amorphous In-Ga mixed oxide with a molar In-to-Ga ratio of 2:1, O atom (neighbours Ga at 1.85 Å (which has 5 O), Ga at 2.05 Å (5 O), In at 2.18 Å (6 O), In at 2.29 Å (7 O)), defect-free, melt-quenched sample 4, broadened by 1 eV, energy scale aligned to the experimental peak of ZnO | r2SCAN with half a core hole (remark: such values missed their lab check; a learned potential made the glass) | O K-edge absorption threshold (taken at a cross-section of 0.25 Mb) 532.10 eV | O K-edge absorption centroid position in the 528–548 eV window 538.85 eV | oxygen K-edge absorption peak energy (1st of 3 peaks) 533.6 eV | E_peak (O K-edge XAS, 2nd of 3 peaks) 538.5 eV | O K-edge absorption peak energy (3rd of 3 peaks) 540.1 eV
threefold-coordinated Si with two O and one Si neighbours and an unpaired dangling bond, near the SiO2/Si(001) interface (model 2), 0.9 Å into the amorphous SiO2 from interface 1, total charge 0, reaction: Si-H + NH3 → Si-NH2 + H2 | HISS + transition-state theory with a kT/h prefactor (remark: one path at one site in one model; not checked against measurements) | log10 of the zero-point-energy-corrected forward reaction frequency in Hz (s⁻¹) at 125 °C -3.5 | log10 of the zero-point-energy-corrected forward reaction frequency in Hz (s⁻¹) at 400 °C 3.4 | log10 of the backward rate constant in s⁻¹, including ZPE correction, at 125 °C 1.1 | log10 of the backward rate constant in s⁻¹, including ZPE correction, at 400 °C 6.2
additional Sr atom in organosilicate glass (SiCOH) containing one CH3 group for every three Si, q = +2, average of the lowest-energy sites of the cells | r2SCAN meta-GGA (remark: the glass is a bond-switching model) | Bader charge of Sr 1.71 e | net spin moment 0.0 μB
amorphous In-Ga-Zn-O (In:Ga:Zn = 1:3:6), Ga atom (bonded to 4 O; 3.75 Å from the defect) at interstitial H (charge -1; as a hydroxyl; nearest metals Zn at 2.4 Å, Ga at 2.4 Å, Ga at 2.6 Å, Ga at 2.8 Å and Zn at 3.1 Å) | HSE06 on r2SCAN geometries (remark: such values missed their lab check; a learned potential made the glass; metals trap two of the electrons, and in HSE06 such forms are almost never as stable as charge +1) | nuclear quadrupole coupling constant C_Q of ⁷¹Ga -14.8 MHz
CoSi2 in Fm-3m, V on Co's site | r2SCAN meta-GGA (remark: not checked against measurements) | V impurity formation energy, referenced to bulk V and bulk Co 2.14 eV
free-standing (100) slab of polar orthorhombic (Pca21) HfO2 with 6 cation layers, 2 Lu_Hf (top cation layer) + 1 V_O per 1×2 cell, cell area 51 Å², clean slab, polar axis ∥ [001] | r2SCAN+rVV10 (remark: not checked against measurements; the doped film is only metastable) | E_sol, Lu from bixbyite Lu2O3, monoclinic HfO2 given off 0.179 eV per Lu | E_vac offset change vs. undoped film (dopant-side face − far face) -0.71 eV
zinc-blende GaSb in F-43m, vacancy of Ga, net spin 1 μB at charge -2 and 0 μB at charge -3 | HSE06 hybrid DFT (remark: such values missed their lab check) | luminescence band width at 0 K for capture of an electron by the defect with charge -2 0.08 eV | PL FWHM (0 K, hole capture, initial charge -3) 0.05 eV
lithium and boron co-doped ZnO, rocksalt phase, at 8.33% and 8.33% of the cation sites, respectively, zero stress, one Zn40Li4B4O48 special quasirandom structure (SQS) | HSE06 on r2SCAN+rVV10 geometries (remark: not checked against measurements) | ΔEv relative to wurtzite (anion alignment) -0.15 eV | conduction-band offset relative to the wurtzite phase, aligned at the anions 0.24 eV
Si2N2O in Cmc21, Ni on Si's site, net spin 3 μB at charge -1 and 2 μB at charge -2 | r2SCAN meta-GGA (remark: such values missed their lab check) | structural relaxation energy of the q = -1 state from the atomic positions of the q = -2 state 0.80 eV | Huang–Rhys factor S for relaxation in charge state -1 from the geometry of charge state -2 16 | ħω_eff, charge state q = -1, along the -1/-2 configuration coordinate 39 meV | structural relaxation energy of the q = -2 state from the atomic positions of the q = -1 state 0.79 eV | Huang–Rhys factor S for relaxation in charge state -2 from the geometry of charge state -1 16 | ħω_eff, charge state q = -2, along the -1/-2 configuration coordinate 40 meV
P_Si at the coincidence interface of tetragonal MoSi2(110) with TiN(001), 1 solute per 1.06 nm², 6:12 surface unit cell match, twist angle 1.7°, TiN strain 2.7% and -3.8% | DFT (PBEsol) (remark: not checked against measurements; an idealized interface, with no sites tried inside the TiN) | E_seg,min (from a substitutional site in bulk MoSi2, negative if bound) -0.56 eV
cubic MgZn3Se4 in P-43m, No. 215, Fe on the Zn site (Fe_Zn), ordered alloy, at the chemical-potential limit that minimizes the defect formation energy, μ_Fe = -0.28 eV and μ_Zn = -1.15 eV referenced to the elements | r2SCAN with HSE06 band edges (remark: not checked against measurements) | defect formation energy of the +1 charge state for EF at the valence band edge -0.60 eV | defect formation energy of the 0 charge state for EF at the valence band edge 0.29 eV | defect formation energy of the -1 charge state for EF at the valence band edge 2.98 eV | formation energy with the Fermi level at midgap 0.29 eV
cubic Nb in Im-3m, No. 229, interstitial fluorine atom at the 71° 1/2⟨111⟩ dislocation (mixed character), b = 1/2⟨111⟩, ξ ∥ ⟨111⟩, (110) glide plane, defect repeated periodically every 8.5 Å along the line | r2SCAN on PBEsol geometries (remark: this method missed its lab check in other metals) | binding energy to the dislocation (positive = attractive) 0.49 eV
ZrC in Fm-3m, Pd migration by the vacancy mechanism, on Zr's site, paired with a vacancy of Zr | r2SCAN meta-GGA (remark: not checked against measurements) | vacancy–solute binding energy, positive for attraction 2.45 eV
β-Si3N4(0001) surface terminated with 6.0 NH2 and 6.0 NH per nm², band of the antisymmetric Mo-Cl stretch of Cl bonded to Mo (one mode per cell) at the reacting site after the step N-MoCl4* + NH3 → N-MoCl3(NH2)* + HCl (earlier: MoCl5 binds at N-H and loses Cl as HCl; one surface proton had also moved), computational cell 1.5 nm² in area | rev-vdW-DF2 (remark: such values missed their lab check in r2SCAN+rVV10; the product may have lower forms; less sure, as it couples to atoms that were held) | harmonic wavenumber 318 cm⁻¹
cubic ScAl in Pm-3m, No. 221, vacancy-mediated migration of Nb, substitutional on the Sc site, paired with a Sc vacancy, chemical potentials limited by the elemental phases or spontaneous vacancy formation, competing compounds neglected | r2SCAN meta-GGA (remark: this method missed its lab check; the whole cell distorts, so it may depend on the cell's size; diffusion in real samples may be far faster) | activation energy of diffusion with equilibrium vacancies, Sc-rich 2.75 eV | activation energy of diffusion with equilibrium vacancies, Al-rich 1.77 eV
the reaction IrO(MeCp)* → IrO* + (MeCp)* on Ir(211) | harmonic transition-state theory on rev-vdW-DF2 (remark: this method missed its lab check on barriers; an adsorbate's ring lies on the surface, and has nearly left its metal) | log10 of the rate constant of the forward reaction in s⁻¹ at 200 °C 11.2 | log10 of the rate constant of the forward reaction in s⁻¹ at 300 °C 11.5 | log10 of the rate constant of the forward reaction in s⁻¹ at 400 °C 11.7
SiCl4* → SiCl3* + Cl* on Co/Si-terminated CoSi(100) with 3.2 Me-amd per nm², 1.56 nm² cell, Me-amd: N,N'-dimethylacetamidinate | RPBE//rev-vdW-DF2 (remark: the layer has a lower arrangement that the search missed; the barrier may be too low, as DFT didn't follow the whole path; a lower path may have been missed; any barrier to entering the layer is left out) | saddle-point energy with respect to the gaseous reactant 1.56 eV
thermal ALD growth of CoAl on aluminum/cobalt-terminated CoAl(110) by successive exposures to Co(N,N'-dimethylacetamidinate)2, AlCl3 and then H2, doses: 10 Pa for 2 s then 100 Pa for 10 s then 100 Pa for 10 s, with 5 s purges, Me-amd: N,N'-dimethylacetamidinate | a mean-field microkinetic model on r2SCAN+rVV10//rev-vdW-DF2 (worse than guessing on published processes) (remark: this model missed its lab check; the model has no sink for the precursor's carbon, so any that stays limits growth; the precursor may be bound too weakly, as this method favours another spin; the slab's lower magnetic state isn't used; self-limited growth, off the film's composition, with solid AlN favoured) | net growth per cycle (GPC) of Al at 200 °C -0.0059 atoms/nm² | net growth per cycle (GPC) of Co at 200 °C 0.41 atoms/nm² | net growth per cycle (GPC) of Al at 300 °C 0.00 atoms/nm² | net growth per cycle (GPC) of Co at 300 °C 1.6 atoms/nm²
antipolar Pbca phase of Hf0.5Zr0.5O2 with uncompensated oxygen vacancies at 3.12% of the oxygen sites, in-plane lattice fixed to the polar phase's (111) plane at +2% biaxial strain, most stable orientation of this phase, one Hf16Zr16O62 special quasirandom structure | HSE06 on r2SCAN+rVV10 geometries (remark: not checked against measurements) | highest occupied energy level vs. that of the ferroelectric Pca2_1 film, aligned on the anions -0.08 eV | conduction band minimum relative to that of the polar Pca21 film (aligned at the anions) 0.03 eV
amorphous In-Ga-Zn-O (In:Ga:Zn = 4:1:1), O atom (bonded to 2 In, 1 Ga and 1 Zn; 3.35 Å from the defect) at two interstitial H from a split H2 (charge 0; as one H on metal and a hydroxyl; the metals nearest to either H are In at 1.8 Å, In at 2.6 Å, In at 2.6 Å, In at 2.6 Å and In at 2.7 Å) | LAK on r2SCAN geometries (remark: such values missed their lab check; a learned potential made the glass) | NQCC C_Q for ¹⁷O 1.75 MHz
wurtzite ZnO in P63mc, Te on O's site, net spin 0 μB at charge +4 and 1 μB at charge +3, in a metastable form at charge +3 | r2SCAN meta-GGA (remark: the same atoms are lower as another defect; one charge is never the lowest (negative U); an unsure charge correction; one charge would lose its carrier to a band; this method missed its lab check) | (3+/4+) defect level above the top of the valence band -0.60 eV | (3+/4+) defect level below the bottom of the conduction band 1.86 eV
the reaction CH3CCH2N(CH3)CH3* → N(CH3)2* + CH3CCH2* on Al-terminated NiAl(100) | optB88-vdW//rev-vdW-DF2 (remark: the same calculation in rev-vdW-DF2 missed its lab check) | activation barrier relative to the adsorbed reactant 0.68 eV
aqueous SiF3-C(SiH3)3 + F⁻ reaction (Si-C cleavage, SiC or SiCO cluster model), extra explicit waters: 3, etchant: 1 M, mechanism: associative | ωB97M-V/SMD//B3LYP-D4 (remark: this method missed its lab check; no saddle was found, so a constrained structure stands in for it) | electronic energy of the first transition state (Si-F bond formation) relative to the separated reactants -22.0 kJ/mol | electronic energy of the silicon–carbon bond cleavage transition state (TS3) referenced to the infinitely separated reactants 6.2 kJ/mol
amorphous Sc2O3 with one added Mo atom, in charge state +2, EF = (E_VBM + E_CBM)/2, averaged over the most favourable site per cell | DD-PBE0 on r2SCAN geometries (remark: not checked against measurements; a learned potential made the glass; charge or spin leaves the guest in some cells) | formation energy with μ_Mo set to the energy of an isolated Mo atom -4.46 eV
zinc-blende GaAs in F-43m, No. 216, vacancy-C pair (Va_As–C_As), charge +1, spin 1/2, about Cs symmetry, nucleus: As with 4 Ga at 2.45 to 2.48 Å, 2.45 Å from the atom with the most spin, mean of 2 alike | DD-PBE0 on HSE06 geometries (remark: this charge is never the stable one; the isotropic part lacks core polarization) | Fermi contact hyperfine constant of ⁷⁵As 18.6 MHz | ⁷⁵As dipolar hyperfine coupling A_dip (A∥ = A_iso + 2A_dip) 9.21 MHz
water-induced Si–Ge bond scission in aqueous Si(OH)2F-GeH3 (a molecular model of SiGe), associative route in pure H₂O, 3 explicit waters in addition to the reactants | ωB97M-V/SMD//B3LYP-D4 (remark: this method missed its lab check) | Gibbs free energy of the product complex relative to the separated reactants at 25 °C -92.5 kJ/mol
SiHCl3 adsorbate on a C54-type TiSi2(111) slab with Si termination and 3.7 preadsorbed N(CH3)2 per nm², slab area 1.36 × 10⁻¹⁴ cm² per cell | RPBE//rev-vdW-DF2 (remark: the same calculation in rev-vdW-DF2 missed its lab check on clean surfaces; a pose with a barely broken bond is lower; an adsorbed state may be short-lived) | ΔΔE_ads vs. clean surface (positive = weaker binding) 0.03 eV
2H-AlN, Ir on the Al site (Ir_Al), net magnetization 1 μB (q = -3), 0 μB (q = -4) | HISS (remark: an unsure charge correction; such values missed their lab check) | vertical photoionisation energy for electron release from charge state -4 1.22 eV | vertical emission energy for recombination of a valence band hole with the defect in charge state -4 5.40 eV
C diffusion along the Σ5 (310)[001] symmetric tilt grain boundary in bcc W | RPBE (remark: the same calculation in r2SCAN missed its lab check) | activation energy for diffusion along [001] (including any defect formation energy) 1.79 eV | activation energy for diffusion along [1-30] (including any defect formation energy) 1.83 eV | minimum activation energy over directions, referenced to bulk diffusion 0.31 eV | activation energy in the easiest direction minus the bulk value, plus the segregation energy -2.28 eV
near-interface V_Al in a pseudomorphic Al0.5Ga0.5N/GaN(0001) heterostructure, d = 4.1 Å from interface 1 into Al0.5Ga0.5N, the Ga face (0001) of GaN against Al0.5Ga0.5N, 4-fold N coordination | HISS (remark: one site in one model; the same calculation in HSE06 missed its lab check) | defect effective U parameter centered on charge state -1 0.56 eV | defect effective U parameter centered on charge state -2 0.34 eV
O/ScSi(010) with Sc termination, O present as an atomic layer, axes c < a < b, 5.2 O atoms/nm² | r2SCAN+rVV10 on rescaled rev-vdW-DF2 geometries (remark: the same calculation in rev-vdW-DF2 missed its lab check on pure metals) | reaction energy per O atom for H2O(g) → O* + H2(g), negative if exothermic -1.72 eV
monolayer HfS2 on a polar monolayer of CuBiP2S6, √3×√3 on 1×1 cells, rotated by 30°, the polar layer strained to fit, the polar layer's dipole towards HfS2, which lies on its side with the Cu | r2SCAN+rVV10 (remark: not checked against measurements) | valence band maximum relative to the vacuum above (at 0.47 of the way from Γ to M in the supercell's folded zone) -6.071 eV | VBM weight on layer 1 from the bottom 99 % | VBM weight on layer 2 from the bottom 1 % | conduction-band minimum referenced to the vacuum level above the slab, at M (folded supercell BZ) -5.124 eV | layer 1 character of the conduction-band minimum (bottom layer = 1) 1 % | layer 2 character of the conduction-band minimum (bottom layer = 1) 99 %